DFT results

Compound; Symmetry; Case; Method; Volume per atom [Å3/atom]
Ti₄CoNiAl₅; Pm, #6; under biaxial strain of -2% in the (010) plane; CHGNet 0.3.0 (machine-learned potential); 15.5
ordered CdS₀.₆Te₀.₄; Imm2, #44; under biaxial strain of -0.75% in the (010) plane; DFT-PBEsol; 28.0
Ca₂PbI₆; P3̄1m, #162; -; HSE06+D3; 42.9
C₄Br₆; C2/m, #12; -; rVV10; 29.4